{"compound": "FePdNi₂Pt intermetallic", "space_group": "P1, No. 1", "method": "PET-OMat-S (machine-learned potential)", "volume [Å³ per atom]": 13}
{"compound": "WMoPt₄ intermetallic", "space_group": "P4/mmm, No. 123", "method": "PET-OMAD-S (machine-learned potential)", "volume [Å³ per atom]": 15}
{"compound": "V₃CrPt₁₂ intermetallic", "space_group": "Im3̄m, No. 229", "method": "DFT (PBEsol)", "volume [Å³ per atom]": 14}
{"compound": "Nowotny–Juza LiZnAs", "method": "DFT (PBEsol)", "volume [Å³ per atom]": 17}
{"compound": "Hf5BN4", "space_group": "I4/m", "method": "DFT (r2SCAN)", "volume [Å³ per atom]": 12}
{"compound": "Co₈Ni₃ intermetallic", "space_group": "C2/m, No. 12", "method": "PET-OMat-S (machine-learned potential)", "volume [Å³ per atom]": 11}
{"compound": "AgZnInS₃ (silver zinc indium sulfide)", "space_group": "P1, No. 1", "method": "vdW-DF2", "volume [Å³ per atom]": 25}
{"compound": "Pt₂PdSi₄ (platinum palladium silicide)", "space_group": "R3̄m, No. 166", "method": "MACE-MPA-0 (machine-learned potential)", "volume [Å³ per atom]": 16}